First-principles data

| compound | symmetry | system | method | remark | result |
|---|---|---|---|---|---|
| MgCN2 | Pnma, orthorhombic | pressure: 1.5 GPa | HSE06+BSE | - | binding energy of the lowest direct exciton 1.237 eV; energy of the lowest bright exciton 4.981 eV; refractive index at 589 nm with excitons 1.909 |
| CaZnGeS4 | I-4, tetragonal | - | GGA-PBEsol | without LO-TO splitting | highest zone-center phonon frequency 397 cm-1 |
| SrCaBr2 | R-3m | - | optB86b-vdW | - | density of states within about 0.2 eV of the Fermi level 0.608 states/eV per atom; mean Fermi velocity 3.316 10⁵ m/s |
| CaRh3InGe | P-6m2, hexagonal | - | r²SCAN | - | density of states within about 0.2 eV of the Fermi level 0.520 states/eV per atom; Drude plasma energy (mean over directions) 5.280 eV; Drude plasma energy (in the basal plane) 2.816 eV; Drude plasma energy (along c) 8.232 eV; resistivity times mean free path, ρλ (mean over directions) 12.34 10⁻¹⁶ Ω m²; resistivity times mean free path, ρλ (in the basal plane) 31.65 10⁻¹⁶ Ω m² |
| Cu3Ga2 | C2/m | - | SCAN+rVV10 | doubtful: it includes the strain energy of another functional's geometry | formation energy -0.08 eV/atom |
| NiCo3 | Pmmm, orthorhombic | - | MACE-MPA-0 (machine-learned potential) | - | bulk modulus 215 GPa |
| ordered K0.5Na0.5BaBr3 | R3, rhombohedral | - | r²SCAN | - | volume 39.5 Å³/atom |
| wurtzite BeSe | - | - | rev-vdW-DF2 | - | energy relative to the zinc blende structure 7.42 meV/atom |